Simulation summary

| Formula | Symmetry | System | lab value | Functional | Remark | Result |
|---|---|---|---|---|---|---|
| ordered AgAl0.5Ga0.5O2 | #166 | superlattice, 2/2 stacking | - | r2SCAN+D3(BJ) | doubtful | directionally averaged hole effective mass (harmonic mean) 0.828 m₀ |
| ordered AgAl0.5In0.5Se2 | #4 | superlattice, 2/2 stacking | - | r2SCAN | - | atomic volume 26.5 Å^3/atom |
| Li2LaBiSe4 | #10 | - | - | r2SCAN | - | directionally averaged hole effective mass (harmonic mean) 0.359 m₀ |
| L12 MnNi3 | - | - | saturation moment per atom = 1.02 μB (Cu3Au type (L1_2)) | WC | - | magnetic moment per atom 1.13 Bohr magnetons per atom |
| NbMoAs2 | #5 | superlattice, 3/3 stacking | - | PBEsol | - | atomic volume 16.5 Å^3/atom |
| ordered LiLuPdSi0.5Ge0.5 | #160 | superlattice, 2/2 stacking | - | SevenNet-0 (machine-learned potential) | - | atomic volume 16.4 Å^3/atom |
| chalcopyrite copper indium diselenide | - | - | band gap = 1.0 eV | HSE06 | - | calculated energy band gap 0.77 eV |
| MoWIrCo | #123 | superlattice, 2/2 stacking | - | LDA | - | density of electronic states g(E) within roughly 0.4 eV on either side of the Fermi level 0.693 states/eV per atom |
| LaNiSnGe | Cmcm | - | - | r2SCAN | - | atomic volume 21.5 Å^3/atom |
| WPt2 | #71 | - | - | r2SCAN | - | density of electronic states g(E) within roughly 0.4 eV on either side of the Fermi level 0.502 states/eV per atom |
| Ti2Cu5Ni5 | #47 | superlattice, 1/1 stacking | - | r2SCAN | - | atomic volume 11.6 Å^3/atom |
| Sc3InSe6 | #146 | - | - | PBEsol | - | atomic volume 24.1 Å^3/atom |
| KBaSb | #194 | - | - | r2SCAN | - | directionally averaged hole effective mass (harmonic mean) 0.210 m₀; VRH shear modulus G 13.84 GPa; E_VRH 34.91 GPa; elastic stiffness constant C11 43.99 GPa; elastic stiffness constant C12 25.14 GPa; elastic stiffness constant C13 9.68 GPa |
| IrSnS | P21/c | - | - | r2SCAN | - | formation energy from the elements -0.53 eV/atom |
| SrCuGe2 | Cmcm | - | - | PET-MAD-S 1.6 (machine-learned potential) | - | formation energy from the elements -0.48 eV/atom |
| bcc palladium | - | - | Pd (Fm-3m): density = 11.9 g/cm³ (native mineral) | r2SCAN | - | volumetric mass density 11.70 g/cm^3; nearest-neighbor distance averaged over all atoms 2.697 Å; lattice parameter a 3.114 Å; mean interatomic distance between palladium and its 8 nearest neighbouring atoms 2.697 Å |
| Fe2MnPt | #187 | - | - | r2SCAN | - | density of electronic states g(E) within roughly 0.4 eV on either side of the Fermi level 0.710 states/eV per atom; spin polarization near the Fermi level -54.44 %; largest local spin magnetic moment μ_spin 3.612 μB |
| Sb3S2 | #166 | - | - | SCAN | - | calculated energy band gap 0.00 eV |
| HfZrCS | #187 | - | - | N12 | - | density of electronic states g(E) within roughly 0.4 eV on either side of the Fermi level 0.207 states/eV per atom |
| LuNbCo4 | #216 | - | - | TASK | - | calculated energy band gap 0.00 eV |
| Pt2Rh2CuAl3 | #25 | superlattice, 2/2 stacking | - | PBEsol+DMFT | - | largest long-lived d-shell local moment in the paramagnetic state 0.054 μB; highest instantaneous on-site magnetic moment of the d electrons 1.127 μB; quasiparticle mass renormalisation 1.049 |
| GePoTe | #11 | - | - | rev-vdW-DF2 | - | formation energy from the elements 0.05 eV/atom |
| Sc2MnFeCoAl | P21/m | 1 + 1 superlattice | - | PBEsol | - | volumetric mass density 5.591 g/cm^3; nearest-neighbor distance averaged over all atoms 2.566 Å; lattice parameter a 4.943 Å; b-axis lattice constant 4.821 Å; unit-cell edge length c 7.145 Å; conventional unit cell angle β 90.46 deg |
| Ca2Co3Pb | R-3m | - | - | MACE-MPA-0 (machine-learned potential) | - | formation energy from the elements 0.12 eV/atom |